DFT results

With SCAN, we obtain for orthorhombic Ba₄RuO₅ (Immm) an enthalpy of formation of -2.43 eV/atom. Calculations on orthorhombic Sr₂Bi₂O₅ (Pnma) with HSE06 yield an enthalpy of formation of -1.95 eV/atom. Calculations on triclinic CaMn₂Si₄O₁₂ (P1̄) with r²SCAN+U+rVV10 yield a largest atom-resolved magnetic moment of 3.24 Bohr magnetons, a saturation magnetization of 0.00 T and an energy of the lowest non-ferromagnetic order relative to the ferromagnetic state of -49 meV per magnetic atom. With BEEF-vdW, on RPBE's structures, we obtain for the (111) surface of WRh7 (Fm-3m) a BEEF-vdW hydrogen adsorption energy E_ads of -0.46 eV, an E_ads of CO (BEEF-vdW) of -1.76 eV and a BEEF-vdW adsorption energy difference E_ads(H) − E_ads(CO) of 1.30 eV. With HSEsol, we obtain for Ag5ZnBeAl5Te12 (C2) a magnetic moment per atom of 0.00 Bohr magnetons per atom. With r²SCAN, we obtain for Zr3AlGe2Si3 (Fdd2) a shear modulus μ of 87 GPa and a Young modulus of 212 GPa. With HSE06, we obtain for orthorhombic Li₅Ga₄Al₁₁O₁₀N₁₀ (Pmc2₁) a calculated E_g (with SOC) of 4.84 eV and an energy above the convex hull of competing phases of 18 meV per atom. Calculations on MgCdS2 (I-42d) with HSE06 yield a calculated minimum direct energy gap of 3.25 eV, a calculated E_g (with SOC) of 3.24 eV, a density ρ of 3.31 g/cc and an energy above the convex hull of competing phases of 37 meV per atom.